Relaxed structures from a DFT study of these cases:
- SiHCl3 adsorbed on Ge(100)-(2×1), with one H on each dimer atom
- the reaction Ge-H* + SiHCl3 → Ge-Cl* + SiH2Cl2 on Ge(100)-(2×1), with one H on each dimer atom
- the reaction Ge-H* + SiHCl3 → Ge-SiHCl2* + HCl on Ge(100)-(2×1), with one H on each dimer atom

They can include metastable forms and reference structures, such as a clean host or a free molecule. Learned potentials proposed many of the starting structures, and made any amorphous part.

A slab (Cl3Ge56H25Si), relaxed in r2SCAN+rVV10 with the first 32 atoms held:
85
Lattice="11.3135 0 0 0 11.3135 0 0 0 27.5" pbc="T T F"
H 3.677 0.848 6.007
H 9.331 0.846 6
H 4.808 1.98 6.007
H 10.467 1.982 6
H 0.846 3.674 6
H 6.505 3.677 6.007
H 1.982 4.811 6
H 7.637 4.808 6.007
H 3.674 6.503 6
H 9.334 6.505 6.007
H 4.811 7.639 6
H 10.465 7.637 6.007
H 0.848 9.334 6.007
H 6.503 9.331 6
H 1.98 10.465 6.007
H 7.639 10.467 6
Ge 2.828 0 6.937
Ge 8.485 0 6.937
Ge 0 2.828 6.937
Ge 5.657 2.828 6.937
Ge 2.828 5.657 6.937
Ge 8.485 5.657 6.937
Ge 0 8.485 6.937
Ge 5.657 8.485 6.937
Ge 1.414 1.414 8.352
Ge 7.071 1.414 8.352
Ge 4.243 4.243 8.352
Ge 9.899 4.243 8.352
Ge 1.414 7.071 8.352
Ge 7.071 7.071 8.352
Ge 4.243 9.899 8.352
Ge 9.899 9.899 8.352
Ge 11.292 0.021 9.758
Ge 8.506 2.808 9.758
Ge 2.807 2.852 9.756
Ge 0.024 5.636 9.757
Ge 5.634 5.68 9.76
Ge 2.851 8.462 9.76
Ge 8.461 8.506 9.757
Ge 5.678 11.29 9.757
Ge 4.243 1.414 11.08
Ge 7.07 4.243 11.085
Ge 9.899 7.071 11.081
Ge 1.415 9.899 11.085
Ge 9.899 1.414 11.25
Ge 1.423 4.251 11.251
Ge 4.242 7.071 11.26
Ge 7.062 9.89 11.252
Ge 2.832 0 12.444
Ge 5.653 2.828 12.444
Ge 8.485 5.66 12.444
Ge 0 8.482 12.444
Ge 0.008 2.837 12.696
Ge 2.834 5.661 12.728
Ge 5.652 8.48 12.728
Ge 8.477 11.306 12.697
Ge 1.497 1.346 13.986
Ge 6.988 1.484 13.986
Ge 4.333 4.159 14.016
Ge 9.83 4.326 13.986
Ge 7.155 6.981 14.016
Ge 1.33 7.159 14.016
Ge 9.968 9.816 13.986
Ge 4.155 9.985 14.016
Ge 7.984 3.329 15.233
Ge 0.499 10.814 15.232
Ge 5.128 0.536 15.264
Ge 3.357 2.295 15.263
Ge 6.228 5.086 15.257
Ge 10.778 6.186 15.263
Ge 9.019 7.956 15.263
Ge 2.256 9.058 15.251
H 5.512 0.171 16.708
H 2.972 2.658 16.707
H 8.361 2.954 16.676
H 5.918 5.396 16.726
H 11.143 5.801 16.707
H 8.656 8.342 16.707
H 2.565 8.75 16.723
H 0.127 11.187 16.677
Cl 3.057 5.878 17.447
Cl 5.437 8.254 17.448
Si 4.158 7.155 18.588
H 3.252 8.06 19.302
Cl 5.238 6.074 19.925

A slab (Cl3Ge56H25Si), relaxed in r2SCAN+rVV10 with the first 32 atoms held:
85
Lattice="11.3135 0 0 0 11.3135 0 0 0 27.5" pbc="T T F"
H 3.677 0.848 6.007
H 9.331 0.846 6
H 4.808 1.98 6.007
H 10.467 1.982 6
H 0.846 3.674 6
H 6.505 3.677 6.007
H 1.982 4.811 6
H 7.637 4.808 6.007
H 3.674 6.503 6
H 9.334 6.505 6.007
H 4.811 7.639 6
H 10.465 7.637 6.007
H 0.848 9.334 6.007
H 6.503 9.331 6
H 1.98 10.465 6.007
H 7.639 10.467 6
Ge 2.828 0 6.937
Ge 8.485 0 6.937
Ge 0 2.828 6.937
Ge 5.657 2.828 6.937
Ge 2.828 5.657 6.937
Ge 8.485 5.657 6.937
Ge 0 8.485 6.937
Ge 5.657 8.485 6.937
Ge 1.414 1.414 8.352
Ge 7.071 1.414 8.352
Ge 4.243 4.243 8.352
Ge 9.899 4.243 8.352
Ge 1.414 7.071 8.352
Ge 7.071 7.071 8.352
Ge 4.243 9.899 8.352
Ge 9.899 9.899 8.352
Ge 11.291 0.022 9.759
Ge 8.507 2.806 9.759
Ge 2.806 2.85 9.757
Ge 0.022 5.635 9.757
Ge 5.635 5.678 9.759
Ge 2.85 8.463 9.759
Ge 8.463 8.508 9.757
Ge 5.68 11.292 9.757
Ge 4.244 1.414 11.081
Ge 7.071 4.241 11.085
Ge 9.9 7.072 11.081
Ge 1.413 9.899 11.085
Ge 9.899 1.414 11.256
Ge 1.412 4.24 11.252
Ge 4.242 7.07 11.253
Ge 7.074 9.903 11.253
Ge 2.83 0.002 12.442
Ge 5.655 2.827 12.446
Ge 8.487 5.658 12.442
Ge 11.312 8.484 12.447
Ge 8.487 0.002 12.72
Ge 0 2.828 12.717
Ge 2.825 5.653 12.709
Ge 5.66 8.488 12.706
Ge 1.501 1.332 14.004
Ge 6.987 1.497 14.009
Ge 4.319 4.158 14
Ge 9.817 4.329 14.004
Ge 7.154 6.994 13.993
Ge 1.33 7.147 14
Ge 9.983 9.815 14.01
Ge 4.166 9.983 13.994
Ge 7.938 3.381 15.249
Ge 6.176 5.14 15.249
Ge 2.312 9.004 15.249
Ge 0.553 10.767 15.25
Ge 5.124 0.527 15.265
Ge 3.361 2.295 15.268
Ge 10.781 6.19 15.268
Ge 9.012 7.953 15.265
H 5.499 0.135 16.704
H 2.981 2.674 16.709
H 8.298 3.044 16.703
H 5.806 5.513 16.695
H 11.159 5.81 16.709
H 8.621 8.328 16.704
H 2.685 8.634 16.695
H 0.216 11.126 16.704
H 8.85 0.365 16.774
Si 9.1 0.612 18.201
Cl 10.528 2.043 18.428
Cl 7.382 1.232 19.09
Cl 9.723 10.207 19.087

A slab (Cl3Ge56H25Si), relaxed in r2SCAN+rVV10 with the first 32 atoms held:
85
Lattice="11.3135 0 0 0 11.3135 0 0 0 27.5" pbc="T T F"
H 3.677 0.848 6.007
H 9.331 0.846 6
H 4.808 1.98 6.007
H 10.467 1.982 6
H 0.846 3.674 6
H 6.505 3.677 6.007
H 1.982 4.811 6
H 7.637 4.808 6.007
H 3.674 6.503 6
H 9.334 6.505 6.007
H 4.811 7.639 6
H 10.465 7.637 6.007
H 0.848 9.334 6.007
H 6.503 9.331 6
H 1.98 10.465 6.007
H 7.639 10.467 6
Ge 2.828 0 6.937
Ge 8.485 0 6.937
Ge 0 2.828 6.937
Ge 5.657 2.828 6.937
Ge 2.828 5.657 6.937
Ge 8.485 5.657 6.937
Ge 0 8.485 6.937
Ge 5.657 8.485 6.937
Ge 1.414 1.414 8.352
Ge 7.071 1.414 8.352
Ge 4.243 4.243 8.352
Ge 9.899 4.243 8.352
Ge 1.414 7.071 8.352
Ge 7.071 7.071 8.352
Ge 4.243 9.899 8.352
Ge 9.899 9.899 8.352
Ge 11.291 0.022 9.757
Ge 8.507 2.807 9.757
Ge 2.806 2.851 9.758
Ge 0.023 5.635 9.759
Ge 5.633 5.679 9.757
Ge 2.85 8.462 9.757
Ge 8.464 8.507 9.759
Ge 5.679 11.292 9.758
Ge 4.243 1.416 11.084
Ge 7.07 4.242 11.081
Ge 9.901 7.071 11.085
Ge 1.414 9.899 11.081
Ge 9.902 1.417 11.252
Ge 1.414 4.243 11.256
Ge 4.239 7.068 11.253
Ge 7.072 9.9 11.253
Ge 2.827 -0.001 12.441
Ge 5.658 2.83 12.446
Ge 8.484 5.655 12.441
Ge 0.002 8.486 12.446
Ge 8.489 0.004 12.709
Ge 0.001 2.829 12.716
Ge 2.827 5.655 12.72
Ge 5.654 8.482 12.705
Ge 1.497 1.328 14.003
Ge 6.995 1.499 13.999
Ge 4.327 4.16 14.009
Ge 9.813 4.326 14.002
Ge 7.148 6.988 13.992
Ge 1.332 7.156 14.01
Ge 9.984 9.823 14
Ge 4.16 9.977 13.992
Ge 5.138 0.517 15.249
Ge 3.375 2.276 15.249
Ge 10.762 6.203 15.249
Ge 9.002 7.966 15.249
Ge 7.953 3.362 15.266
Ge 6.19 5.131 15.264
Ge 2.302 9.019 15.264
Ge 0.533 10.781 15.267
H 5.508 0.143 16.695
H 3.014 2.613 16.704
H 8.335 2.984 16.707
H 5.818 5.523 16.703
H 11.099 5.841 16.703
H 8.629 8.336 16.694
H 2.696 8.645 16.703
H 0.156 11.161 16.709
H 2.457 5.289 16.766
Si 2.225 5.056 18.199
Cl 0.801 3.628 18.457
Cl 3.954 4.447 19.074
Cl 1.61 6.783 19.074

A slab (Cl3Ge56H25Si), relaxed in r2SCAN+rVV10 with the first 32 atoms held:
85
Lattice="11.3135 0 0 0 11.3135 0 0 0 27.5" pbc="T T F"
H 3.677 0.848 6.007
H 9.331 0.846 6
H 4.808 1.98 6.007
H 10.467 1.982 6
H 0.846 3.674 6
H 6.505 3.677 6.007
H 1.982 4.811 6
H 7.637 4.808 6.007
H 3.674 6.503 6
H 9.334 6.505 6.007
H 4.811 7.639 6
H 10.465 7.637 6.007
H 0.848 9.334 6.007
H 6.503 9.331 6
H 1.98 10.465 6.007
H 7.639 10.467 6
Ge 2.828 0 6.937
Ge 8.485 0 6.937
Ge 0 2.828 6.937
Ge 5.657 2.828 6.937
Ge 2.828 5.657 6.937
Ge 8.485 5.657 6.937
Ge 0 8.485 6.937
Ge 5.657 8.485 6.937
Ge 1.414 1.414 8.352
Ge 7.071 1.414 8.352
Ge 4.243 4.243 8.352
Ge 9.899 4.243 8.352
Ge 1.414 7.071 8.352
Ge 7.071 7.071 8.352
Ge 4.243 9.899 8.352
Ge 9.899 9.899 8.352
Ge 11.288 0.022 9.756
Ge 8.507 2.806 9.759
Ge 2.809 2.851 9.758
Ge 0.023 5.635 9.758
Ge 5.635 5.676 9.758
Ge 2.851 8.462 9.758
Ge 8.463 8.51 9.757
Ge 5.679 11.292 9.759
Ge 4.245 1.415 11.086
Ge 7.07 4.24 11.086
Ge 9.9 7.075 11.079
Ge 1.41 9.899 11.079
Ge 9.898 1.414 11.255
Ge 1.418 4.243 11.253
Ge 4.243 7.068 11.253
Ge 7.071 9.9 11.255
Ge 2.82 0.003 12.437
Ge 8.483 5.665 12.438
Ge 0.001 8.484 12.445
Ge 5.66 2.825 12.456
Ge 8.486 -0.001 12.719
Ge 0.003 2.828 12.709
Ge 2.831 5.654 12.718
Ge 5.657 8.482 12.709
Ge 1.495 1.332 14.004
Ge 6.993 1.492 14.021
Ge 4.328 4.158 14.012
Ge 9.821 4.334 13.982
Ge 7.154 6.99 14.004
Ge 1.332 7.153 14.003
Ge 9.984 9.815 14.003
Ge 4.151 9.978 13.982
Ge 5.111 0.516 15.251
Ge 3.359 2.293 15.267
Ge 7.969 3.373 15.251
Ge 6.193 5.126 15.268
Ge 10.782 6.186 15.258
Ge 9.018 7.953 15.263
Ge 2.299 9.018 15.259
Ge 0.532 10.781 15.263
H 5.447 0.084 16.687
H 2.986 2.661 16.713
H 8.402 3.036 16.687
H 5.824 5.499 16.713
H 11.155 5.799 16.699
H 8.644 8.332 16.706
H 2.687 8.644 16.699
H 0.153 11.156 16.706
H 8.106 0.372 16.903
Si 7.964 0.496 18.359
Cl 6.576 1.91 18.823
Cl 7.375 10.025 19.128
Cl 9.75 1.033 19.161

A slab (Cl3Ge56H25Si), relaxed in r2SCAN+rVV10 with the first 32 atoms held:
85
Lattice="11.3135 0 0 0 11.3135 0 0 0 27.5" pbc="T T F"
H 3.677 0.848 6.007
H 9.331 0.846 6
H 4.808 1.98 6.007
H 10.467 1.982 6
H 0.846 3.674 6
H 6.505 3.677 6.007
H 1.982 4.811 6
H 7.637 4.808 6.007
H 3.674 6.503 6
H 9.334 6.505 6.007
H 4.811 7.639 6
H 10.465 7.637 6.007
H 0.848 9.334 6.007
H 6.503 9.331 6
H 1.98 10.465 6.007
H 7.639 10.467 6
Ge 2.828 0 6.937
Ge 8.485 0 6.937
Ge 0 2.828 6.937
Ge 5.657 2.828 6.937
Ge 2.828 5.657 6.937
Ge 8.485 5.657 6.937
Ge 0 8.485 6.937
Ge 5.657 8.485 6.937
Ge 1.414 1.414 8.352
Ge 7.071 1.414 8.352
Ge 4.243 4.243 8.352
Ge 9.899 4.243 8.352
Ge 1.414 7.071 8.352
Ge 7.071 7.071 8.352
Ge 4.243 9.899 8.352
Ge 9.899 9.899 8.352
Ge 11.291 0.021 9.758
Ge 8.506 2.807 9.758
Ge 2.807 2.852 9.757
Ge 0.024 5.635 9.757
Ge 5.634 5.679 9.759
Ge 2.85 8.462 9.759
Ge 8.463 8.507 9.757
Ge 5.679 11.292 9.757
Ge 4.243 1.416 11.081
Ge 7.068 4.242 11.084
Ge 9.902 7.072 11.081
Ge 1.413 9.897 11.084
Ge 9.9 1.415 11.252
Ge 1.419 4.247 11.254
Ge 4.239 7.068 11.256
Ge 7.069 9.897 11.251
Ge 2.829 0.002 12.439
Ge 5.653 2.83 12.449
Ge 8.487 5.657 12.438
Ge 0.002 8.481 12.449
Ge 0.005 2.832 12.706
Ge 2.829 5.657 12.726
Ge 5.655 8.483 12.711
Ge 8.483 11.311 12.706
Ge 1.499 1.337 13.993
Ge 6.989 1.491 13.996
Ge 4.325 4.157 14.018
Ge 9.823 4.328 13.992
Ge 7.155 6.988 13.996
Ge 1.329 7.153 14.018
Ge 9.976 9.817 13.996
Ge 4.16 9.984 13.997
Ge 7.97 3.348 15.246
Ge 6.211 5.112 15.249
Ge 2.283 9.039 15.249
Ge 0.52 10.797 15.248
Ge 5.129 0.526 15.259
Ge 3.36 2.286 15.267
Ge 10.772 6.188 15.266
Ge 9.011 7.956 15.259
H 5.506 0.143 16.701
H 2.976 2.638 16.712
H 8.345 2.977 16.691
H 5.885 5.473 16.706
H 11.125 5.804 16.712
H 8.628 8.334 16.7
H 2.645 8.712 16.707
H 0.149 11.171 16.693
Cl 2.868 5.697 17.493
H 4.906 7.738 17.606
Si 4.105 6.934 18.535
Cl 5.332 5.82 19.708
Cl 2.99 8.157 19.711

A slab (Cl3Ge56H25Si), relaxed in r2SCAN+rVV10 with the first 32 atoms held:
85
Lattice="11.3135 0 0 0 11.3135 0 0 0 27.5" pbc="T T F"
H 3.677 0.848 6.007
H 9.331 0.846 6
H 4.808 1.98 6.007
H 10.467 1.982 6
H 0.846 3.674 6
H 6.505 3.677 6.007
H 1.982 4.811 6
H 7.637 4.808 6.007
H 3.674 6.503 6
H 9.334 6.505 6.007
H 4.811 7.639 6
H 10.465 7.637 6.007
H 0.848 9.334 6.007
H 6.503 9.331 6
H 1.98 10.465 6.007
H 7.639 10.467 6
Ge 2.828 0 6.937
Ge 8.485 0 6.937
Ge 0 2.828 6.937
Ge 5.657 2.828 6.937
Ge 2.828 5.657 6.937
Ge 8.485 5.657 6.937
Ge 0 8.485 6.937
Ge 5.657 8.485 6.937
Ge 1.414 1.414 8.352
Ge 7.071 1.414 8.352
Ge 4.243 4.243 8.352
Ge 9.899 4.243 8.352
Ge 1.414 7.071 8.352
Ge 7.071 7.071 8.352
Ge 4.243 9.899 8.352
Ge 9.899 9.899 8.352
Ge 11.29 0.021 9.757
Ge 2.807 2.85 9.758
Ge 8.506 2.805 9.757
Ge 0.021 5.636 9.758
Ge 5.636 5.68 9.757
Ge 2.851 8.464 9.757
Ge 8.462 8.508 9.76
Ge 5.68 11.291 9.76
Ge 4.243 1.413 11.085
Ge 7.071 4.242 11.081
Ge 9.898 7.071 11.086
Ge 1.413 9.899 11.081
Ge 9.89 1.406 11.252
Ge 1.414 4.242 11.251
Ge 4.25 7.079 11.251
Ge 7.07 9.899 11.26
Ge 5.659 2.828 12.445
Ge 8.481 5.656 12.445
Ge 11.312 8.488 12.445
Ge 2.829 11.31 12.445
Ge 11.305 2.821 12.698
Ge 2.835 5.665 12.698
Ge 5.661 8.489 12.727
Ge 8.48 11.308 12.728
Ge 1.482 1.33 13.987
Ge 6.983 1.499 14.016
Ge 4.325 4.174 13.988
Ge 9.815 4.312 13.989
Ge 7.159 6.986 14.015
Ge 1.342 7.153 13.989
Ge 9.981 9.81 14.017
Ge 4.157 9.986 14.016
Ge 3.328 2.327 15.234
Ge 10.809 6.159 15.237
Ge 5.085 0.57 15.253
Ge 7.954 3.363 15.265
Ge 6.186 5.123 15.264
Ge 9.052 7.915 15.256
Ge 2.291 9.014 15.264
Ge 0.533 10.783 15.263
H 5.397 0.26 16.724
H 2.954 2.701 16.679
H 8.335 3.002 16.711
H 5.803 5.485 16.709
H 11.182 5.786 16.682
H 8.737 8.224 16.723
H 2.653 8.635 16.71
H 0.174 11.166 16.708
Cl 5.871 8.706 17.46
Cl 8.249 11.08 17.481
Si 7.003 9.94 18.617
H 6.119 10.819 19.389
Cl 8.119 8.81 19.882

A slab (Cl2Ge56H24Si), relaxed in r2SCAN+rVV10 with the first 32 atoms held:
83
Lattice="11.3135 0 0 0 11.3135 0 0 0 27.5" pbc="T T F"
H 3.677 0.849 6.007
H 9.331 0.846 6
H 4.808 1.98 6.007
H 10.467 1.982 6
H 0.846 3.674 6
H 6.505 3.677 6.007
H 1.982 4.811 6
H 7.637 4.808 6.007
H 3.674 6.503 6
H 9.334 6.505 6.007
H 4.811 7.639 6
H 10.465 7.637 6.007
H 0.849 9.334 6.007
H 6.503 9.331 6
H 1.98 10.465 6.007
H 7.639 10.467 6
Ge 2.828 0 6.937
Ge 8.485 0 6.937
Ge 0 2.828 6.937
Ge 5.657 2.828 6.937
Ge 2.828 5.657 6.937
Ge 8.485 5.657 6.937
Ge 0 8.485 6.937
Ge 5.657 8.485 6.937
Ge 1.414 1.414 8.352
Ge 7.071 1.414 8.352
Ge 4.243 4.243 8.352
Ge 9.899 4.243 8.352
Ge 1.414 7.071 8.352
Ge 7.071 7.071 8.352
Ge 4.243 9.899 8.352
Ge 9.899 9.899 8.352
Ge 11.292 0.021 9.758
Ge 2.806 2.85 9.758
Ge 8.508 2.803 9.755
Ge 0.022 5.636 9.758
Ge 5.635 5.681 9.757
Ge 2.849 8.465 9.758
Ge 8.462 8.508 9.759
Ge 5.678 11.291 9.758
Ge 4.241 1.412 11.084
Ge 7.07 4.237 11.075
Ge 9.899 7.071 11.084
Ge 1.414 9.901 11.087
Ge 9.897 1.411 11.253
Ge 1.413 4.243 11.253
Ge 4.246 7.078 11.252
Ge 7.069 9.899 11.256
Ge 5.656 2.83 12.439
Ge 8.487 5.645 12.435
Ge 11.312 8.487 12.448
Ge 2.833 11.309 12.451
Ge 8.477 0.004 12.718
Ge 11.311 2.824 12.71
Ge 2.832 5.662 12.704
Ge 5.656 8.491 12.722
Ge 1.495 1.333 13.998
Ge 6.984 1.506 14.006
Ge 4.327 4.169 13.99
Ge 9.813 4.317 13.999
Ge 7.155 6.974 13.986
Ge 1.342 7.159 13.996
Ge 9.983 9.827 14.01
Ge 4.167 9.99 14.022
Ge 3.35 2.317 15.249
Ge 10.804 6.173 15.247
Ge 9.03 7.933 15.244
Ge 5.114 0.559 15.268
Ge 7.949 3.366 15.269
Ge 6.183 5.127 15.263
Ge 2.302 9.015 15.271
Ge 0.539 10.784 15.269
H 5.479 0.232 16.722
H 2.97 2.7 16.689
H 8.329 2.985 16.709
H 5.787 5.501 16.698
H 11.178 5.806 16.692
H 2.67 8.633 16.714
H 0.159 11.164 16.711
Cl 6.255 8.758 17.385
Si 8.254 8.258 17.459
H 8.924 9.291 18.277
Cl 8.425 6.474 18.472
